[DFT-r2SCAN] LiLu2NbO6 (P21/c) (remark: doubtful: it includes the strain energy of another functional's geometry): formation energy = -3.4 eV per atom
[WC] ordered HgSn₀.₅Ge₀.₅Sb₁.₅P₀.₅ (P1): density of states within about 0.2 eV of the Fermi level = 0.054 states/eV per atom
[DFT-PBEsol] GaAlInPtSc₄ (R3m): calculated band gap = 0.0 eV
[DFT-PBEsol] ordered Ga₀.₂₅Al₀.₇₅N (Imm2): volume = 10 Å³ per atom
[optPBE-vdW] AlPdAg₅ (P1), at 4 GPa: density of states within about 0.2 eV of the Fermi level = 0.305 states/eV per atom
[DFT (LDA)] Ge₂Te₃ (P3̄1m), +0.5% uniaxial strain along [0001]: density of states within about 0.2 eV of the Fermi level = 0.415 states/eV per atom
[DFT-r2SCAN] ordered SnS₀.₂Te₀.₈ (R3̄m), at 2 GPa: volume = 29 Å³ per atom
[DFT-r2SCAN] CsInBiH (P3m1), +2% biaxial strain in the (0001) plane, other dimensions held: energy relative to the unstrained cell = 4.749 meV/atom, mean in-plane stress, positive in tension = 1.190 GPa